Calculated properties

crystal, space group, theory, field gradient Vzz (Ba) [×10²¹ V/m²], field gradient's asymmetry (Ba), quadrupole coupling size (Ba) [MHz], highest NQR line (Ba) [MHz], field gradient Vzz (Fe) [×10²¹ V/m²], field gradient's asymmetry (Fe)
FeBaF₄, "Cmc2₁, no. 36", r2SCAN+U, 12.9, 0.45, 73.8, 38.1, 17.3, 0.12